1. B₂NP [Pmc2₁]: r²SCAN hole effective mass (harmonic mean over directions) 0.304 m_0
2. Pb₂MgSnS₄ [P2/m]: HLE17 hole effective mass (harmonic mean over directions) 0.151 m_0
3. K₂GaO₂F [P3̄m1]: LDA (remark: doubtful) hole effective mass (harmonic mean over directions) 4.259 m_0
4. Na₂PtI₆ [R3̄]: r²SCAN+D3(BJ) hole effective mass (harmonic mean over directions) 0.642 m_0
5. Mg₃Cd₂ZnTe₆ [P3m1]: optB86b-vdW hole effective mass (harmonic mean over directions) 0.316 m_0
6. Mg₂Hg₄Se₃S₃ [P1]: r²SCAN hole effective mass (harmonic mean over directions) 0.301 m_0
7. ScAuO₂ [P6₃/mmc], under biaxial strain of -1% in the (0001) plane: AM05 hole effective mass (harmonic mean over directions) 0.600 m_0
8. Ca₄PTe₂Cl [I4/mmm]: r²SCAN hole effective mass (harmonic mean over directions) 0.869 m_0
9. lanthanum orthoantimonate [Cmmm]: vdW-DF-cx hole effective mass (harmonic mean over directions) 1.066 m_0
10. NaLi2Tl2Br5 [Cm]: r²SCAN hole effective mass (harmonic mean over directions) 0.821 m_0, highest zone-center phonon frequency of the computed cell 316.0 cm⁻¹
11. ordered Cd₀.₈Mg₀.₂S₀.₂Te₀.₈ [R3m]: PBEsol+D3(BJ) hole effective mass (harmonic mean over directions) 0.182 m_0
12. ZnIn₃AsS₄ [P1]: PBEsol+D3 hole effective mass (harmonic mean over directions) 0.349 m_0
13. BaSrSn2N4 [I-4]: PBEsol+D3(BJ)-ATM hole effective mass (harmonic mean over directions) 0.904 m_0, isotropic shear modulus μ (Hill approximation) 27.87 GPa, Hill-averaged Young's modulus 76.08 GPa, highest zone-center phonon frequency of the computed cell 668.8 cm⁻¹, Poisson's ratio νH in the Hill approximation 0.365, polycrystalline longitudinal elastic wave velocity vl 4.546 km s⁻¹
14. Cd₃Al₂Te₆ [R3]: r²SCAN+D4 hole effective mass (harmonic mean over directions) 0.543 m_0
15. ordered In₀.₄Ga₀.₆As₀.₂P₀.₈ [R3m]: r²SCAN hole effective mass (harmonic mean over directions) 0.223 m_0
16. Li2BaCaP2 [P-3m1]: r²SCAN+SOC hole effective mass (harmonic mean over directions) 0.277 m_0